DFT results

In incorporated on the Sn sublattice in hexagonal Zr5Sn3Si (P63/mcm) (1/12 substitution) was studied in HSE, where its density of states within about 0.4 eV of the Fermi level equals 0.489 states/eV per atom. rhombohedral ZrCoSiGe (R3m) was studied in LDA+SOC, where its density of states within about 0.4 eV of the Fermi level equals 0.568 states/eV per atom. tetragonal RhCu2Al3 (P4/mmm) was studied in GGA-PBEsol, where its density of states within about 0.4 eV of the Fermi level equals 0.328 states/eV per atom. Within LAK, orthorhombic In2GaPBi2 (F222) is found to have a density of states within about 0.4 eV of the Fermi level of 0.073 states/eV per atom. Ba2Au3CuAs4 (C222) was studied in HSE, where its density of states within about 0.4 eV of the Fermi level equals 0.300 states/eV per atom. Within OFR2, a neutral H interstitial in GeSi4C2 (Cm) (42-atom cell) is found to have a density of states within about 0.4 eV of the Fermi level of 0.138 states/eV per atom. Within r²SCAN, orthorhombic MgZrCo (Cmcm) is found to have a density of states within about 0.4 eV of the Fermi level of 0.677 states/eV per atom. rhombohedral Al2Mo3W2 (R-3m) was studied in rMS-RPBEl, where its density of states within about 0.4 eV of the Fermi level equals 0.787 states/eV per atom. A neutral Ni vacancy (4-fold site) in Ca2Ni3CuGa4 (P-4m2) (30-atom cell) was studied in HSE, where its density of states within about 0.4 eV of the Fermi level equals 0.414 states/eV per atom. Within vdW-DF-C09, Cd substituting for Mg in Mg4Co (I4/m) (1 in 20) is found to have a density of states within about 0.4 eV of the Fermi level of 0.562 states/eV per atom. Within r2SCAN+SOC, neutral H in an interstitial position in cubic NbV2 (Fd-3m) (supercell of 24 atoms) is found to have a density of states within about 0.4 eV of the Fermi level of 1.169 states/eV per atom. Within HSE, orthorhombic La4CoSb2 (Cmmm) is found to have a density of states within about 0.4 eV of the Fermi level of 0.530 states/eV per atom, a shear modulus (Hill average) of 14.49 GPa, a Young's modulus (Hill average) of 39.51 GPa, a highest zone-centre vibration of the computed cell of 142.7 cm⁻¹, a Poisson's ratio (Hill average) of 0.363 and a longitudinal speed of sound in a polycrystal of 3.130 km/s. Sr4Ag (Fmmm) was studied in GGA-PBEsol, where its density of states within about 0.4 eV of the Fermi level equals 1.057 states/eV per atom, its shear modulus (Hill average) equals 10.02 GPa, its Young's modulus (Hill average) equals 25.19 GPa, its Poisson's ratio (Hill average) equals 0.257, its longitudinal speed of sound in a polycrystal equals 2.897 km/s and its transverse speed of sound in a polycrystal equals 1.657 km/s. Within LDA, As substituting for N (next to 3 Ta and 2 Y) in YTa2N4 (Cmcm) (1 in 24) is found to have a density of states within about 0.4 eV of the Fermi level of 0.186 states/eV per atom. Within mBEEF, orthorhombic Ba4Mg3 (Cmmm) is found to have a density of states within about 0.4 eV of the Fermi level of 1.349 states/eV per atom. Within mBEEF, a neutral Y-on-Au antisite in tetragonal Y4AuAg3 (P4/mmm) (supercell of 32 atoms) is found to have a density of states within about 0.4 eV of the Fermi level of 0.801 states/eV per atom. Within HISS, rhombohedral Pd3AuBi2Sb6 (R-3) is found to have a density of states within about 0.4 eV of the Fermi level of 0.331 states/eV per atom. Within r²SCAN, Sb incorporated on the As sublattice in monoclinic In5N2PAs2 (Cm) (1/6 substitution) is found to have a density of states within about 0.4 eV of the Fermi level of 0.041 states/eV per atom. Within r²SCAN, hexagonal scandium monotelluride (P63/mmc) is found to have a density of states within about 0.4 eV of the Fermi level of 0.658 states/eV per atom. A neutral W-site vacancy in cubic WZn6 (Fm-3m) (supercell of 28 atoms) was studied in r²SCAN, where its density of states within about 0.4 eV of the Fermi level equals 0.279 states/eV per atom. Within LDA, orthorhombic Ca2Ag4Al5 (Fmmm) is found to have a density of states within about 0.4 eV of the Fermi level of 0.320 states/eV per atom. Within rVV10, Mo incorporated on the W sublattice (site 1 of 3) in trigonal TaW3Se7Te (P3m1) (16.7% Mo substitution) (remark: doubtful: the cells may be in different spin or electronic states, so their differences needn't come from the stated change) is found to have a density of states within about 0.4 eV of the Fermi level of 0.260 states/eV per atom. A neutral Nb-site vacancy (3-fold site) in rhombohedral Nb2VWC3 (R3m) (supercell of 28 atoms) was studied in HSE, where its density of states within about 0.4 eV of the Fermi level equals 0.366 states/eV per atom. Within GGA-PBEsol, a neutral Ge-site vacancy (site 1 of 2) in tetragonal SrLaIr4Ge4 (P4/mmm) (supercell of 30 atoms) is found to have a density of states within about 0.4 eV of the Fermi level of 0.415 states/eV per atom. cubic Y4PtGa12 (Im-3m) was studied in r²SCAN, where its density of states within about 0.4 eV of the Fermi level equals 0.227 states/eV per atom. Within HSE, Cl incorporated on the N sublattice in θ-tantalum nitride (1/18 substitution) is found to have a density of states within about 0.4 eV of the Fermi level of 0.109 states/eV per atom. Within v2-sregTM, tetragonal RhPdGa (I4mm) is found to have a density of states within about 0.4 eV of the Fermi level of 0.654 states/eV per atom. Within r²SCAN, Al incorporated on the Ni sublattice (site 1 of 2) in tetragonal CoPt3Ni2Si6 (P4mm) (1/8 substitution) is found to have a density of states within about 0.4 eV of the Fermi level of 0.299 states/eV per atom. hexagonal HfZrAsP (P63mc) was studied in mTASK, where its density of states within about 0.4 eV of the Fermi level equals 0.237 states/eV per atom. A neutral Ir-on-Sc antisite in orthorhombic Sc2IrInO8 (Cmmm) (supercell of 24 atoms) was studied in r²SCAN, where its density of states within about 0.4 eV of the Fermi level equals 0.476 states/eV per atom. Within mBEEF, Pb incorporated on the Sb sublattice (4-fold site) in orthorhombic LaIrPdSb2 (Cmme) (1/12 substitution) is found to have a density of states within about 0.4 eV of the Fermi level of 0.449 states/eV per atom. Within r2SCAN+rVV10, C14 TiCr2 is found to have a density of states within about 0.4 eV of the Fermi level of 0.664 states/eV per atom.